First-principles data

ZnBe2Se3 (P3m1)
functional: r2SCAN meta-GGA
electronic permittivity by r2SCAN: 5.82

ScNbO4 (P21212)
functional: r2SCAN meta-GGA
electronic permittivity by r2SCAN: 5.40

mazorite (Ba3(PO4)2)
functional: r2SCAN meta-GGA
electronic permittivity by r2SCAN: 3.11

TiNBr (P4/nmm)
functional: r2SCAN meta-GGA
electronic permittivity by r2SCAN: 6.34

NaNbO3 (R3c)
functional: r2SCAN meta-GGA
electronic permittivity by r2SCAN: 4.83

InAl3N4 (P-43m)
functional: r2SCAN meta-GGA
electronic permittivity by r2SCAN: 4.88

Zn4Sn3O10 (Pmn21)
functional: r2SCAN meta-GGA
electronic permittivity by r2SCAN: 4.28

Sb(BO3)(TeO3) (P31c)
functional: r2SCAN meta-GGA
electronic permittivity by r2SCAN: 3.81